DFT results

PBEsol run on monoclinic Hf3 O2 Ti1 (C2/m, no. 12) finished: formation energy = -1.82 eV per atom
rev-vdW-DF2 run on Sn3VSe3Te5 (P3m1) finished: formation energy = -0.12 eV per atom
PBEsol run on chalcopyrite CuInTe2 finished: formation energy = -0.23 eV per atom; vs expt.: formation enthalpy = -107.1 kJ/mol
HSE06+D3(BJ) run on trigonal Ge1 Nb2 S1 Te1 (P3m1, no. 156) (remark: doubtful: it includes the strain energy of another functional's geometry) finished: formation energy = -0.53 eV per atom
WC run on cubic C1 Hg2 (Fm-3m, no. 225) finished: formation energy = 1.51 eV per atom
r2SCAN run on Ca4N2HBr (R-3m) finished: formation energy = -1.32 eV per atom
r2SCAN+SOC run on ScAuGa (P-62m) (remark: doubtful: it includes the strain energy of another functional's geometry) finished: formation energy = -0.84 eV per atom
r2SCAN run on TaTi3Bi2P2 (P3m1) finished: formation energy = -0.70 eV per atom